Computed values

Sr4Cu4SOSe2F4 (I4mm, no. 107)
functional: AM05+U
remark: doubtful: it includes the strain energy of another functional's geometry
enthalpy of mixing ΔH_mix from the P4mm end members Sr2Cu2SSeF2 and Sr2Cu2OSeF2: 2.744 meV per atom